Simulation summary

Within DFT (PBEsol), RhWNb14 (Cmmm) is found to have an average DOS within approximately ±0.4 eV of the Fermi level of 1.046 states/eV per atom. Within DFT-LDA, a Sb dopant on a S site (Sb_S) (next to 3 Cd and 1 Mg) in CdMgSSe (P3m1) (on 1 of 8 sublattice sites) (remark: doubtful: it includes the strain energy of another functional's geometry) is found to have a substitution energy of 2.87 eV. Within DFT (PBEsol), ZnCdY2As2O2 (P-4m2) (remark: doubtful) is found to have a directional harmonic mean hole mass ⟨1/m_h*⟩⁻¹ of 0.287 m₀. The neutral Ti vacancy (V_Ti) (site 1 of 3) in Ti5N2 (P-1) (28 atoms per supercell) was studied in r2SCAN meta-GGA, where its average outward relaxation of the first-neighbor shell around the defect equals 0.054 Å and its maximum change in position of a host atom equals 0.110 Å.